rev-vdW-DF2 predicts that the reaction CH2CNC* + O* → CHCNC* + OH* on Ru(10-15) has a C-H bond length in the transition state (breaking bond) of 1.51 Å, a H-O separation at the saddle point for the nascent bond of 1.26 Å, an imaginary frequency of the transition state (magnitude, rigid slab) of 1550 1/cm, a Q_ads^TS (Bader, net) of -1.61 e and a ZPE correction to the forward barrier of -0.19 eV.